{"compound": "GdBiSc2O6", "space_group": "P2_1/m, #11", "method": "r2SCAN", "E_f [eV per atom]": -3.17}